wurtzite gallium nitride, Ca-Li pair ($\mathrm{Ca_{Ga}}$–$\mathrm{Li_{i}}$), charge +1, spin 1/2, about Cs symmetry, nucleus: Ga with 4 N at 1.93 to 1.95 Å, 3.27 Å from the atom with the most spin by DFT-HSE06 (remark: the isotropic part lacks core polarization) => isotropic ⁶⁹Ga hyperfine coupling a -9.38 MHz, axial ⁶⁹Ga hyperfine coupling b (A∥ = a + 2b) 0.56 MHz
single Sb atom adsorbed at the B step edge (triangular microfacet) of Rh(111) by DFT-PBEsol => distance to the nearest Rh atom (at the step's foot) 2.64 Å, Bader charge (at the step's foot) 0.43 e, magnitude of its Hirshfeld spin moment (at the step's foot) 0.00 μB
pristine tungsten (110) substrate, N atom (in H3N2; bonded to H and N, and to 2 W of the surface) of the adsorbed product of the step N2H4 → NHNH2* + H* (N2H4 dissociates at a bond to H), coverage 0.88 per nm² by PBEsol ΔSCF on r2SCAN+rVV10 geometries (remark: not checked against measurements; the product may have lower forms) => core-level N 1s binding-energy shift (relative to N bonded to 2 H and N in gaseous N2H4, after adding the adsorbate-free surface's work function) -1.41 eV
c-indium oxide, As-for-O substitution ($\mathrm{As_{O}}$), charge +2, spin 1/2, about C1 symmetry, nucleus: In with 4 O at 2.06 to 2.17 Å and 1 As at 2.43 Å, 2.43 Å from the atom with the most spin by DD-PBE0 on HSE06 geometries (remark: this charge is never the stable one) => quadrupole coupling eQVzz/h of ¹¹⁵In -181 MHz, net spin on the atom (in its Voronoi cell) 0.005 electrons
amorphous In-Ga-Zn oxide (In:Ga:Zn = 1:1:4), O atom (bonded to 1 In, 1 Ga and 2 Zn at 1.98 to 2.22 Å), defect-free, quenched sample 6 by DFT-r2SCAN (remark: such values missed their lab check; a learned potential made the glass) => quadrupole coupling C_Q of ¹⁷O 1.65 MHz, field-gradient asymmetry η 0.70
pristine cobalt (0001) substrate, In atom (bonded to 3 Co of the surface) of reacted InCl3 (split into In (on Co) and 3 × Cl (on Co)), coverage 1.19 per nm² by r2SCAN on r2SCAN+rVV10 geometries (remark: other products may be lower) => Bader charge of In (ground state) 0.45 e, Bader charge of In (with the core hole, counting its charge) 0.48 e, local spin moment of In (ground state) -0.11 μB, local spin moment of In (with the core hole) -0.19 μB, adsorbate's gain of Bader electrons with the core hole (which overstates the charge transfer) 0.97
cassiterite (tin dioxide), Mn-for-Sn substitution ($\mathrm{Mn_{Sn}}$), net spin 3 μB at charge 0 and 4 μB at charge -1 by DFT-r2SCAN (remark: one charge would lose its carrier to a band) => mass-weighted displacement ΔQ between the charge states (0/-1) 1.64 amu^½ Å, largest displacement of an atom between the charge states (0/-1) 0.16 Å
a free-standing (011) film of 8 cation layers cut from polar orthorhombic (Pca21) HfO2, polar axis c, 1×2 cell, with 1 × (F⁻ added on the positive face and O replaced by F on the negative face) per 74 Å² cell by one-shot HSE06 on r2SCAN+rVV10 orbitals and geometries (remark: not checked against measurements; includes the effect of the field from its faces' net charge; the bare film is only metastable) => energy change from the bare film (per pair of charges put on the faces, taking up HF and giving off H2O, negative if favorable) -4.687 eV
Br-for-OH exchanged (6.9 nm⁻²) reconstructed amorphous InGaZnO$_4$ with OH, recoil ejection of ZnBr from the surface, kick along the outward normal to the group ZnBr as a whole with ligands that it shared with its neighbours, which has 2 Zn-O, 1 Zn-Br, 1 Br-In and 1 Br-Zn bonds to the surface and whose Zn lies 1.66 Å below the highest atom, 1.16 nm² cell at 0 K, one trajectory after a recoil of 4.775 eV, the departing fragment being the kicked atoms with any ligands that hung on them, less any that have broken away by r2SCAN molecular dynamics (remark: may be off, as the trajectory didn't conserve energy well; a learned potential made the glass) => rise of the departing fragment (at 218.04 fs) 3.52 Å, rise of the departing fragment (at 269.03 fs) 4.02 Å, rise of the departing fragment (at 326.03 fs) 4.52 Å, rise of the departing fragment (at 371.03 fs) 5.01 Å, rise of the departing fragment (at 449.03 fs) 5.52 Å, rise of the departing fragment (at 524.03 fs) 6.02 Å
reaction H2O* + O* → 2 OH* on Si/Ti-terminated C54-TiSi2(131) (axes a < b < c) by harmonic transition-state theory on RPBE//rev-vdW-DF2 => log10 of the forward rate constant in s⁻¹ (200 °C, per site at unit coverages) 7.5, log10 of the forward rate constant in s⁻¹ (300 °C, per site at unit coverages) 8.3, log10 of the forward rate constant in s⁻¹ (400 °C, per site at unit coverages) 8.9, log10 of the backward rate constant in s⁻¹ (300 °C, per site at unit coverages) 5.1
gaseous Ag(PH3), name: (phosphine)silver by binary-encounter-Bethe (BEB) theory on G0W0 levels//ωB97X-D3(BJ) (remark: not checked against measurements) => electron-impact ionization rate coefficient (Maxwellian electrons, kT = 2 eV) 2.2e-15 m³/s, electron-impact ionization rate coefficient (Maxwellian electrons, kT = 3 eV) 8.4e-15 m³/s, electron-impact ionization rate coefficient (Maxwellian electrons, kT = 5 eV) 3.1e-14 m³/s, electron-impact ionization rate coefficient (Maxwellian electrons, kT = 10 eV) 1.1e-13 m³/s
conversion of HCl and Si(OH)$_3$(OGeF$_3$) to Si(OH)$_4$ and GeF$_3$Cl in an aqueous medium, undissociated molecules at 1 mol/L in pure water, no explicit solvent by PBE0-D3(BJ)/SMD//B3LYP-D4 (remark: checked against only a few measurements) => Gibbs energy of reaction at 25 °C -23.8 kJ/mol